DFT results

Compound; System; Method; Remark; est. post-escape outward K.E. of Ru (recoil energy 10.3 eV) [eV]; est. post-escape outward K.E. of Ru (recoil energy 11.77 eV) [eV]; est. post-escape outward K.E. of Ru (recoil energy 14.23 eV) [eV]
initially bare Ru(0001), then modified (added O: 1.3 per nm²); recoil ejection of RuO from the surface, kick along the outward normal to the group RuO as a whole with ligands that it shared with its neighbours, which has 9 Ru-Ru and 2 O-Ru bonds to the surface and whose Ru lies 1.09 Å below the highest atom, 0.76 nm² cell at 0 K; r2SCAN molecular dynamics; not checked against measurements; 0.54; 1.77; 3.23